DFT-LDA run on tetragonal HfSeSi [P4/nmm], (100) facet, slab thickness = 9.0 Å (remark: doubtful: it includes the strain energy of another functional's geometry) finished: surface energy γ = 1.90 J/m²
PBE+D3(BJ) run on monoclinic AlGa2In3S2Se4 [Cm] finished: volume per atom = 25.9 Å³/atom
MACE-MPA-0 (machine-learned potential) run on trigonal BiPdPtSb [P3m1] finished: volume per atom = 22.4 Å³/atom
HSE06@PBE run on orthorhombic Si5Sn [Imm2], (010) facet, slab thickness 5.9 Å, H-passivated finished: electron affinity χ = 2.89 eV
DFT (PBEsol) run on tetragonal LaP2Ru2 [I4/mmm], (101) facet, slab thickness = 7.5 Å finished: vacuum work function = 4.72 eV
PET-OMAD-S (machine-learned potential) run on monoclinic Ge4Pd3Pt5Si4 [Cm] finished: VRH shear modulus G = 58.78 GPa, VRH Young's modulus = 157.4 GPa, highest Γ-point phonon frequency of the simulation cell = 389.0 1/cm, Pd2GeSi–Pt2GeSi mixing energy (Pmn21 endmembers as reference) = -13.29 meV/atom
PET-OMat-S (machine-learned potential) run on MnFeNi4Pt2 [I4/mmm] finished: volume per atom = 12.5 Å³/atom
DFT (PBE) run on tetragonal O6Sr2TiZr [I4/m], (100) facet, slab thickness = 11.4 Å finished: electron affinity χ = 3.06 eV